First-principles data

DFT (r2SCAN) run on Mg₂Cd₃S₅ (space group #44), neutral antisite cadmium on the magnesium sublattice, 30 atoms per supercell finished: theoretical maximum gap around the Fermi energy = 2.121 eV, theoretical ε(lowest unoccupied) − ε(highest occupied) = 2.121 eV
DFT (r2SCAN) run on CdGaSbSe (space group #160), (112̄0) surface, film 15.1 angstroms in thickness finished: ionization potential = 5.17 eV
hybrid DFT (HSE06) run on alpha-quartz SiO₂ (space group #154), lithium substituting for silicon, 4.17% Li doping finished: theoretical maximum gap around the Fermi energy = 4.808 eV, theoretical ε(lowest unoccupied) − ε(highest occupied) = 1.136 eV, net spin magnetic moment per cell = 3 Bohr magnetons, largest local spin magnetic moment μ_spin = 0.711 Bohr magnetons [experiment: undoped SiO2 (α-quartz, P3121): band gap 8.9 eV]
DFT (LDA) run on Pb2SSe (space group Cm), neutral S vacancy (site 2 of 3), 36-atom cell, from the pure elements (remark: doubtful: it includes the strain energy of another functional's geometry) finished: formation energy = 2.49 eV
DFT (PBEsol) run on NiAu (space group #129), (100) surface, film 11.3 angstroms in thickness finished: D(E) averaged from about 0.2 eV below to about 0.2 eV above E_F = 1.283 states/eV per atom, spin polarization around the Fermi energy = -68.38 %, largest local spin magnetic moment μ_spin = 0.690 Bohr magnetons
DFT (PBEsol) run on Y₃Pt₈Cu (space group #1), neutral platinum-site vacancy (site 4 of 4), 36 atoms per supercell finished: D(E) averaged from about 0.4 eV below to about 0.4 eV above E_F = 0.601 states/eV per atom
DFT (PBEsol) run on NaBiTi₂O₆ (space group #99), tin substituting for bismuth, 1 of 4 replaced finished: net spin magnetic moment per cell = 1 Bohr magnetons, largest local spin magnetic moment μ_spin = 0.190 Bohr magnetons
SevenNet-0 (machine-learned potential) run on HfCo2B2 (space group I4/mmm), (100) surface, 5.1 Å film finished: surface energy per unit area = 2.65 J/m^2
hybrid DFT (HSE06) run on α-Rb2Te (space group Pnma), (010) surface, 8.2 Å film finished: average nearest-neighbor distance ⟨d_NN⟩ = 3.498 Å, film thickness t from the outermost nuclear positions = 6.836 Å, minimum atomic pair distance r_min = 3.444 Å
BLYP run on MgPb₂Sn₂Se₅ (space group #44), (010) surface, film 12.0 angstroms in thickness (remark: doubtful: it includes the strain energy of another functional's geometry) finished: surface energy per unit area = 0.01 J/m^2
r2SCAN+SOC run on Zr₅Rh₂Pt (space group #69) finished: D(E) averaged from about 0.4 eV below to about 0.4 eV above E_F = 1.057 states/eV per atom
DFT (r2SCAN) run on Pd₂Ni₂AgIn₅ (space group #156), (112̄0) surface, film 8.8 angstroms in thickness finished: surface energy per unit area = 1.01 J/m^2